## O/Si$_{0.5}$Ge$_{0.5}$(100)-p(2×2) (buckled dimers) at 19.6 O nm⁻², from the clean surface, reaction O(g) → O(surface), lateral cell area of 1.23 nm²
HSE06//r²SCAN+rVV10 results
remark: r2SCAN+rVV10 missed its lab check on metals; a rebuilt layer, which a real surface needn't reach; one random arrangement of the alloy
ΔE$_{r}$ averaged over coverage from 0 to this value: -6.61 eV

## diamond(100)-(2×1), with one H on each dimer atom, after replacing 11.9 H per nm² by Br, reaction H(surface) + HBr(g) → Br(surface) + H2(g), lateral cell area of 1.01 nm²
HSE06//r²SCAN+rVV10 results
remark: r2SCAN+rVV10 missed its lab check on metals; a rebuilt layer, which a real surface needn't reach
ΔE$_{r}$ averaged over coverage from 0 to this value: 2.20 eV
avg. reaction energy, initial coverage 7.9 nm⁻², final coverage as stated: 4.29 eV

## S-covered Mo(211) at a coverage of 16.5 S atoms/nm², starting from the clean surface, reaction H2S(g) → S(surface) + H2(g), lateral cell area of 0.97 nm²
rev-vdW-DF2//r²SCAN+rVV10 results
remark: r2SCAN+rVV10 missed its lab check; a rebuilt layer, which a real surface needn't reach; r2SCAN+rVV10's magnetism here may be an artefact
ΔE$_{r}$ averaged over coverage from 0 to this value: -1.71 eV

## Ge(111), with one Cl on each top Ge atom, after adsorbing 4.8 Cl per nm², reaction 1/2 Cl2(g) → Cl(surface), 1.25 nm² cell
rev-vdW-DF2//r²SCAN+rVV10 results
remark: r2SCAN+rVV10 missed its lab check on metals; a rebuilt layer, which a real surface needn't reach
ΔE$_{r}$ averaged over coverage from 0 to this value: -0.97 eV
avg. reaction energy, initial coverage 3.2 nm⁻², final coverage as stated: -1.25 eV

## initially bare Ag(111), after adsorbing 27.8 F per nm², reaction 1/2 F2(g) → F(surface), 0.86 nm² cell
r²SCAN+rVV10 results
remark: this method missed its lab check; a rebuilt layer, which a real surface needn't reach
ΔE$_{r}$ averaged over coverage from 0 to this value: -2.53 eV
avg. reaction energy, initial coverage 20.9 nm⁻², final coverage as stated: -2.28 eV

## AlN(10-10), with one NH2 on each top Al and one H on each top N, after replacing 6.5 NH2 per nm² by Br, reaction NH2(surface) + HBr(g) → Br(surface) + NH3(g), 0.93 nm² cell
rev-vdW-DF2//r²SCAN+rVV10 results
remark: not checked against measurements
ΔE$_{r}$ averaged over coverage from 0 to this value: -0.57 eV
avg. reaction energy, initial coverage 4.3 nm⁻², final coverage as stated: -0.10 eV

## initially bare TiN(100), after adsorbing 2.8 S per nm², reaction 1/2 S2(g) → S(surface), 0.71 nm² cell
r²SCAN+rVV10 results
remark: not checked against measurements; a rebuilt layer, which a real surface needn't reach
ΔE$_{r}$ averaged over coverage from 0 to this value: -1.57 eV
avg. reaction energy, initial coverage 1.4 nm⁻², final coverage as stated: -1.36 eV

## initially bare Si(111), with adatoms and rest atoms (2×2), after adsorbing 1.3 Br per nm², reaction Br(g) → Br(surface), 1.53 nm² cell
HSE06//r²SCAN+rVV10 results
remark: r2SCAN+rVV10 missed its lab check on metals
ΔE$_{r}$ averaged over coverage from 0 to this value: -3.41 eV

## I-covered Al(100) at a coverage of 6.3 I atoms/nm², starting from the clean surface, reaction 1/2 I2(g) → I(surface), lateral cell area of 1.27 nm²
rev-vdW-DF2//r²SCAN+rVV10 results
remark: r2SCAN+rVV10 missed its lab check; a rebuilt layer, which a real surface needn't reach
ΔE$_{r}$ averaged over coverage from 0 to this value: -1.49 eV
avg. reaction energy, initial coverage 3.1 nm⁻², final coverage as stated: -1.56 eV

## surface formed by adsorbing 14.2 N per nm² on clean NiSi(010) (Miller indices in the Pnma cell whose shortest axis is b), reaction 1/2 N2(g) → N(surface), lateral cell area of 1.13 nm²
RPBE//r²SCAN+rVV10 results
remark: not checked against measurements; a rebuilt layer, which a real surface needn't reach; the starting surface has a lower form
ΔE$_{r}$ averaged over coverage from 0 to this value: -0.31 eV
avg. reaction energy, initial coverage 10.6 nm⁻², final coverage as stated: -0.37 eV

## S-covered Rh(100) at a coverage of 0.9 S atoms/nm², starting from the clean surface, reaction S(g) → S(surface), lateral cell area of 1.15 nm²
r²SCAN+rVV10 results
remark: this method missed its lab check; its electronic state is in doubt
ΔE$_{r}$ averaged over coverage from 0 to this value: -6.39 eV

## initially bare bixbyite Y2O3(111), after replacing 3.1 O per nm² by S, reaction O(surface) + H2S(g) → S(surface) + H2O(g), 1.94 nm² cell
RPBE//r²SCAN+rVV10 results
remark: not checked against measurements
ΔE$_{r}$ averaged over coverage from 0 to this value: 0.08 eV
avg. reaction energy, initial coverage 1.5 nm⁻², final coverage as stated: 0.23 eV

## GaN(0001), with NH2 on three in four of the top Ga atoms and NH3 on the rest, after replacing 2.9 NH2 per nm² by Br, reaction NH2(surface) + 1/2 Br2(g) → Br(surface) + 1/2 N2(g) + H2(g), 1.05 nm² cell
r²SCAN+rVV10 results
remark: not checked against measurements; a rebuilt layer, which a real surface needn't reach; the polar slab has an unscreened field
ΔE$_{r}$ averaged over coverage from 0 to this value: -0.64 eV

## S-covered Cu(100) at a coverage of 7.9 S atoms/nm², starting from the clean surface, reaction 1/2 S2(g) → S(surface), lateral cell area of 1.01 nm²
RPBE//r²SCAN+rVV10 results
remark: r2SCAN+rVV10 missed its lab check
ΔE$_{r}$ averaged over coverage from 0 to this value: -1.42 eV
avg. reaction energy, initial coverage 3.9 nm⁻², final coverage as stated: -0.81 eV

## initially clean amorphous Al$_{2}$O$_{3}$ with 0.9 O atoms per nm² each replaced by 2 Br, reaction O(surface) + 2 HBr(g) → 2 Br(surface) + H2O(g), lateral cell area of 1.11 nm²
RPBE//r²SCAN+rVV10 results
remark: not checked against measurements; a rebuilt layer, which a real surface needn't reach; one patch of a glass that a learned potential made
ΔE$_{r}$ averaged over coverage from 0 to this value: -1.61 eV

## initially bare Ru(10-10), after adsorbing 1.1 I per nm², reaction I(g) → I(surface), 0.92 nm² cell
r²SCAN+rVV10 results
remark: this method missed its lab check; r2SCAN+rVV10's magnetism here may be an artefact
ΔE$_{r}$ averaged over coverage from 0 to this value: -3.63 eV

## hydroxylated monoclinic ZrO$_{2}$(001), with 7.5 bridging OH per nm², after replacing 1.9 OH per nm² by Cl, reaction OH(surface) + 1/2 Cl2(g) → Cl(surface) + 1/2 O2(g) + 1/2 H2(g), lateral cell area of 1.07 nm²
r²SCAN+rVV10 results
remark: not checked against measurements
ΔE$_{r}$ averaged over coverage from 0 to this value: 1.52 eV

## bare HfN(100) following fluorine adsorption, 1.2 × 10¹⁴ cm⁻² F added, reaction 1/2 F2(g) → F(surface), lateral cell area of 0.81 nm²
r²SCAN+rVV10 results
remark: not checked against measurements
ΔE$_{r}$ averaged over coverage from 0 to this value: -5.56 eV

## 4H-SiC(11$\bar{2}$0), clean before adsorbing 11.2 F nm⁻², reaction 1/2 F2(g) → F(surface), lateral cell area of 1.07 nm²
RPBE//r²SCAN+rVV10 results
remark: r2SCAN+rVV10 missed its lab check on metals; a rebuilt layer, which a real surface needn't reach
ΔE$_{r}$ averaged over coverage from 0 to this value: -4.08 eV
avg. reaction energy, initial coverage 7.5 nm⁻², final coverage as stated: -4.10 eV

## initially bare rutile SnO2(110), after adsorbing 1.6 H per nm², reaction 1/2 H2(g) → H(surface), 1.29 nm² cell
rev-vdW-DF2//r²SCAN+rVV10 results
remark: not checked against measurements; electrons probably enter the slab's conduction band, so it's sensitive to the cell and method; sensitive to the slab's thickness
ΔE$_{r}$ averaged over coverage from 0 to this value: -1.24 eV

## 1L MoS$_{2}$, adsorbed chlorine at an areal density of 8.6 atoms/nm², reaction 1/2 Cl2(g) → Cl(surface), lateral cell area of 1.40 nm²
HSE06//r²SCAN+rVV10 results
remark: not checked against measurements; a rebuilt layer, which a real surface needn't reach; its electronic state is in doubt
ΔE$_{r}$ averaged over coverage from 0 to this value: 0.32 eV
avg. reaction energy, initial coverage 2.9 nm⁻², final coverage as stated: 0.08 eV

## S-covered Au(100) at a coverage of 5.9 S atoms/nm², starting from the clean surface, reaction 1/2 S2(g) → S(surface), lateral cell area of 1.34 nm²
RPBE//r²SCAN+rVV10 results
remark: r2SCAN+rVV10 missed its lab check; a rebuilt layer, which a real surface needn't reach
ΔE$_{r}$ averaged over coverage from 0 to this value: -0.80 eV
avg. reaction energy, initial coverage 3.0 nm⁻², final coverage as stated: -0.75 eV

## reconstruction of the clean β-phase Si$_{3}$N$_{4}$ (0001) face, decorated with 18.7 hydrogen adatoms per nm², reaction 1/2 H2(g) → H(surface), lateral cell area of 1.50 nm²
r²SCAN+rVV10 results
remark: not checked against measurements; a rebuilt layer, which a real surface needn't reach; its edge-sharing tetrahedra may be unusually reactive
ΔE$_{r}$ averaged over coverage from 0 to this value: -0.75 eV
avg. reaction energy, initial coverage 12.0 nm⁻², final coverage as stated: 0.23 eV

## initially clean (010) facet of α-phase MoO$_{3}$ with HCl adsorbed to a surface density of 10.8 × 10¹⁴ molecules/cm², reaction HCl(g) → HCl(surface, split or whole), lateral cell area of 1.29 nm²
HSE06//r²SCAN+rVV10 results
remark: not checked against measurements; a rebuilt layer, which a real surface needn't reach; the slab may be too thin
ΔE$_{r}$ averaged over coverage from 0 to this value: -0.22 eV
avg. reaction energy, initial coverage 7.0 nm⁻², final coverage as stated: -0.17 eV

## reconstructed α-cristobalite SiO$_{2}$(101) bearing NH$_{2}$, after substitution of 4.9 NH$_{2}$/nm² by F, reaction NH2(surface) + HF(g) → F(surface) + NH3(g), lateral cell area of 1.63 nm²
HSE06//r²SCAN+rVV10 results
remark: not checked against measurements; a rebuilt layer, which a real surface needn't reach; the surface is metastable, as it has a lower form
ΔE$_{r}$ averaged over coverage from 0 to this value: -0.81 eV
avg. reaction energy, initial coverage 3.7 nm⁻², final coverage as stated: -0.72 eV

## bare In$_{0.5}$Ga$_{0.5}$As(110) following chlorine adsorption, 8.2 × 10¹⁴ cm⁻² Cl added, reaction 1/2 Cl2(g) → Cl(surface), lateral cell area of 1.46 nm²
HSE06//r²SCAN+rVV10 results
remark: r2SCAN+rVV10 missed its lab check on metals; a rebuilt layer, which a real surface needn't reach; the alloy is an ordered stand-in
ΔE$_{r}$ averaged over coverage from 0 to this value: -1.57 eV
avg. reaction energy, initial coverage 5.5 nm⁻², final coverage as stated: -1.26 eV

## Cl/CoSi$_{2}$(111) (Si-Co-Si trilayer termination) at 12.8 Cl nm⁻², from the clean surface, reaction 1/2 Cl2(g) → Cl(surface), lateral cell area of 1.10 nm²
RPBE//r²SCAN+rVV10 results
remark: not checked against measurements; a rebuilt layer, which a real surface needn't reach
ΔE$_{r}$ averaged over coverage from 0 to this value: -1.38 eV
avg. reaction energy, initial coverage 8.2 nm⁻², final coverage as stated: -0.81 eV

## hydroxylated MgO(111) surface (13.1 bridging OH per nm²) after substitution of 1.1 OH per nm² with Br, reaction OH(surface) + HBr(g) → Br(surface) + H2O(g), lateral cell area of 0.92 nm²
HSE06//r²SCAN+rVV10 results
remark: not checked against measurements
ΔE$_{r}$ averaged over coverage from 0 to this value: -0.44 eV

## formerly bare ZrN(100) after exchanging 1.2 N per nm² for F at 3 F per N, reaction N(surface) + 3/2 F2(g) → 3 F(surface) + 1/2 N2(g), lateral cell area of 0.84 nm²
rev-vdW-DF2//r²SCAN+rVV10 results
remark: not checked against measurements
ΔE$_{r}$ averaged over coverage from 0 to this value: -11.30 eV

## O-covered Ir(100) at a coverage of 3.4 O atoms/nm², starting from the clean surface, reaction 1/2 O2(g) → O(surface), lateral cell area of 1.18 nm²
RPBE//r²SCAN+rVV10 results
remark: r2SCAN+rVV10 missed its lab check
ΔE$_{r}$ averaged over coverage from 0 to this value: -1.68 eV
avg. reaction energy, initial coverage 0.9 nm⁻², final coverage as stated: -1.69 eV

## SrO-terminated tetragonal SrTiO$_{3}$(001), initially bare, with 5.0 O per nm² each replaced by 2 Br, reaction O(surface) + Br2(g) → 2 Br(surface) + 1/2 O2(g), lateral cell area of 1.21 nm²
r²SCAN+rVV10 results
remark: not checked against measurements; a rebuilt layer, which a real surface needn't reach
ΔE$_{r}$ averaged over coverage from 0 to this value: -1.06 eV

## F-covered Pd(111) at a coverage of 15.3 F atoms/nm², starting from the clean surface, reaction F(g) → F(surface), lateral cell area of 0.79 nm²
RPBE//r²SCAN+rVV10 results
remark: r2SCAN+rVV10 missed its lab check; a rebuilt layer, which a real surface needn't reach; its electronic state is in doubt; r2SCAN+rVV10's magnetism here may be an artefact
ΔE$_{r}$ averaged over coverage from 0 to this value: -2.66 eV